DFT results

Calculations on BiRuF6 in R-3 with r2SCANh yield a computed energy of the lowest unoccupied state relative to the highest occupied state of 1.903 eV and a maximum local spin moment of 0.743 μ_B.
Calculations on O-site Cl (Cl_O) (site 3 of 4) in orthorhombic Mg5ZnO6 in Pmmm (1 in 24) with DFT-HSE06 yield a computed largest Eg near the Fermi energy of 4.644 eV and a computed energy of the lowest unoccupied state relative to the highest occupied state of 0.000 eV.
Calculations on the rhombohedral ordered In0.6Al0.4P0.6Sb0.4 (11-20) surface in R3m (8.4 Å film) with DFT-HSE06 (remark: doubtful: it includes the strain energy of another functional's geometry) yield a surface energy per unit area of 0.50 J m-2.
Calculations on the tetragonal Fe2CoPd3 (110) surface in P4/mmm (7.5 Å film) with DFT-HSE06 (remark: doubtful: the cells may be in different spin or electronic states, so their differences needn't come from the stated change) yield a magnetization M of 1.69 μB per atom.
Calculations on Fe5CoPd2Ni2 in P4/mmm with MACE-MPA-0 (machine-learned potential) yield a G_Hill of 63.90 GPa, a modulus of elasticity (Hill average) of 169.2 GPa, a C11 of 258.7 GPa, a C12 of 64.49 GPa, a C13 of 148.4 GPa and a C33 of 211.5 GPa.
With DFT-r2SCAN, we obtain for the hexagonal MgLaAg2 (10-10) surface in P6_3/mmc (4.2 Å film) an average distance from each atom to its closest neighbor of 2.907 Å, a z_max − z_min of the slab's atomic positions of 2.614 Å and a shortest nearest-neighbor distance of 2.873 Å.
With r2SCAN+SOC, we obtain for a neutral vacant Hf site (Va_Hf) in a sheet of HfZrNbS6 (36-atom cell, from the pure elements) (remark: doubtful: it includes the strain energy of another functional's geometry) a defect formation enthalpy ΔHf of 4.82 eV.
With DFT-HSE06, we obtain for B-site O (O_B) (site 2 of 4) in β-B3Si (1 in 48) an energy of substitution of 1.85 eV.
With DFT-PBEsol, we obtain for a neutral Zn-on-Co antisite defect (Zn_Co) (next to 4 Co and 6 Zn) in monoclinic CaCo5Zn7 in C2 (26-atom cell) an average DOS within approximately ±0.4 eV of the Fermi level of 0.696 states/eV per atom, a spin polarization ratio near the Fermi energy of -38.24 %, a net spin magnetization integrated over the cell of 8.822 μ_B and a maximum local spin moment of 1.360 μ_B.
Calculations on monoclinic Cu2HgSiSeTe3 in Cm with DFT-HSE06 yield a computed Eg of 0.78 eV.
With DFT-r2SCAN, we obtain for orthorhombic ordered Si0.75Ge0.25C in Amm2 a vL (polycrystal) of 10.33 km s⁻¹, a polycrystalline transverse sound velocity of 6.327 km s⁻¹ and a Debye temperature ΘD from the average sound velocity of 930.2 K.
Calculations on the (11-20) surface of CsBiSTe in R3m (10.9 Å film) with DFT (LDA) (remark: doubtful: it includes the strain energy of another functional's geometry) yield a surface energy per unit area of 0.44 J m-2.
Calculations on monoclinic KTeOF3 in P2_1 with DFT-PBEsol yield an a of 6.030 Å, a c of 7.801 Å and a lattice parameter β (conventional cell) of 91.47 °.
With HISS, we obtain for cubic Rb2ReBr6 in Fm-3m (remark: not the ground state) a computed Eg of 3.56 eV.
Calculations on La2Pd4Zn3Hg in C222 with DFT-r2SCAN yield an average distance between Hg and its 8 nearest neighbours of 2.830 Å.
Calculations on a two-dimensional (2D) nanosheet of rhombohedral ScCl (scandium monochloride) in R-3m (2 layers) with TM yield a work function Φ of 4.40 eV.